Calculations on C8H8INO (P21/c) with r2SCAN+rVV10 yield a N quadrupolar coupling constant C_Q (absolute value) of 3.12 MHz, a highest nuclear quadrupole resonance frequency of nitrogen of 2.71 MHz, an electric field gradient V_zz at I of 107 ×10²¹ V/m², an I-site field-gradient asymmetry parameter of 0.09, an I quadrupolar coupling constant C_Q (absolute value) of 1783 MHz and a highest nuclear quadrupole resonance frequency of iodine of 534 MHz.

Calculations on C15H12ClF2N3O3 (P-1) with r2SCAN+rVV10 shifted to the HSE06 gap yield a calculated absorption edge offset above E_g of 0.03 eV, a direct absorption onset at α = 10 μm⁻¹ of 3.04 eV, an α at 589 nm (direct transitions only) of 0.00 per μm and a maximum theoretical PV efficiency for a 0.5-micrometer-thick absorber (direct absorption only) of 11.3 %.